gaseous MoBr(CO)2, name: bromodicarbonylmolybdenum | binary-encounter-Bethe (BEB) theory on Hartree-Fock orbitals with an ωB97M-V threshold (remark: not checked against measurements; Hartree-Fock's electronic state may differ from DFT's; a ground state's spin is unsure) | total electron-impact ionization cross section at 70 eV 13.5 Å² | total electron-impact ionization cross section at 100 eV 13.3 Å² | total electron-impact ionization cross section at 200 eV 10.8 Å² | total electron-impact ionization cross section at 500 eV 6.47 Å² | total electron-impact ionization cross section at 1000 eV 3.96 Å²
monolayer h-BN, reaction MoCl5 → MoCl4* + Cl* (dissociative adsorption), cell area 1.35 nm² | rev-vdW-DF2//r2SCAN+rVV10 (remark: not checked against measurements) | adsorption energy before reaction (negative if bound) -0.51 eV
bare (0001) face of ruthenium, HfI4 adsorbed on a full inhibitor layer of butanal (bound by butanal → C4H7O* + ½ H2; 3.8 per nm²), less one molecule per cell,, supercell area 1.57 nm², p$_{gas}$ = 10 Pa | transition-state theory on optB88-vdW//r2SCAN+rVV10 (remark: not checked against measurements; with estimated vibrations) | log10 of the equilibrium fractional coverage by the intact molecule, ignoring reactions (250 °C) 0.0
amorphous oxide with a metal composition of In:Ga:Zn = 4:1:1, O atom (neighbours In at 2.15 Å (which has 5 O), In at 2.18 Å (5 O), Zn at 2.20 Å (5 O), In at 2.34 Å (6 O); 6.32 Å from the defect) at an O vacancy holding one H (charge 0; as H on metal; the missing O was bonded to 3 In and 1 Zn; nearest metals Zn at 1.6 Å, In at 2.1 Å, In at 2.2 Å, In at 3.6 Å and In at 3.6 Å) | HSE06 on r2SCAN geometries (remark: a learned potential made the glass; this form is never the stable one in HSE06) | net s spin on the atom (in its PAW sphere) 0.006 electrons | net p spin on the atom (in its PAW sphere) 0.085 electrons
diamond cubic Si, Zn$_\text{Si}$–Al$_\text{Si}$ complex, charge 0, spin 1/2, about Cs symmetry, nucleus: Si with 4 Si at 2.35 to 2.36 Å, 3.8 Å from the atom with the most spin, mean of 2 alike | DD-PBE0 on HSE06 geometries (remark: the cell is far too small for this state) | net spin on the atom (in its Voronoi cell) 0.021 electrons
amorphous HfO2 with 6.7 OH per nm², surface Hf atom (bonded to 6 O, and to F of the adsorbate; 3.1 Å below the adsorbate-free surface's top heavy atom) beside reacted ClF3 (split into ClF (with no bond to the surface) and 2 × F (on Hf)), coverage 0.84 per nm² | r2SCAN ΔSCF on r2SCAN+rVV10 geometries (remark: its lab check passed, but had no case like this; one small patch, and a learned potential made the glass; other products may be lower; less sure for a transition metal in a compound) | core-level Hf 4f7/2 binding-energy shift (relative to the substrate's own line) 0.28 eV | initial-state part of the Hf 4f7/2 shift (relative to the substrate's own line) 0.13 eV | final-state (screening) part of the Hf 4f7/2 shift (relative to the substrate's own line) 0.15 eV
4H-SiC (P63mc), P on Si's site next to interstitial H, on the hexagonal site of Si, net spin 1 μB at charge +1 and 0 μB at charge 0, in a metastable form at charge +1 | DFT (r2SCAN) (remark: one charge is never the lowest (negative U); such values missed their lab check) | emission width at 0 K (electron capture at charge +1) 0.46 eV
O vacancy with added NH near the a-Al$_{2}$O$_{3}$/a-InGaZnO$_{4}$ interface, at a depth of 6.4 Å in amorphous InGaZnO$_{4}$ from interface 1 | hybrid DFT (HSE06) (remark: one site in one model; the passivant doesn't stay bonded at the defect; this method missed its lab check) | isotropic N-14 hyperfine coupling of the atom with the most spin (charge state +4) 13.8 MHz
InGaZnO4 (P2/m), Cr on Ga's site, with its cations ordered, net spin 1 μB at charge +2 and 2 μB at charge +1 | hybrid DFT (HSE06) (remark: such values missed their lab check) | emission width at 0 K (electron capture at charge +2) 0.52 eV
amorphous hydrogenated silicon carbonitride (a-SiCN:H) containing 39 at.% hydrogen (Si$_{36}$N$_{22}$C$_{28}$H$_{54}$ model), reaction Si-H + NH3 → Si-NH2 + H2 of one molecule with one Si-H bond, at one 1.49 Å bond picked for a low product, with the attacked Si bonded to 1 H, 2 N and 1 C, and the leaving H to 1 Si | transition-state theory on r2SCAN+rVV10 (remark: not checked against measurements; the glass is a bond-switching model; other bonds change too; no tunnelling or back reaction) | log10 of the prefactor in s⁻¹ (including the zero-point term, 900 °C) 12.1
gas-phase reaction Ga(NEtMe)3 + H2S → Ga(NEtMe)2(SH) + HNEtMe | CCSD(T)//PBE0-D3(BJ) (remark: not checked against measurements; the reactants first form a complex; the barrier from the reactants' complex may be much higher) | activation enthalpy at 298 K (one step, from separated reactants) -4.7 kJ/mol
clean (100) surface of TiN, reaction Ru(dmbd)(CO)3 → Ru(CO)3* + dmbd* (Ru(dmbd)(CO)3 = tricarbonyl(2,3-dimethylbutadiene)ruthenium) at a full inhibitor layer of ethanol (bound by EtOH → C2H5O* + ½ H2; 6.7 per nm²), less one molecule per cell,, surface cell area 1.78 nm² | rev-vdW-DF2//r2SCAN+rVV10 (remark: not checked against measurements) | reaction energy (from the separated reactants to the adsorbed products) 1.65 eV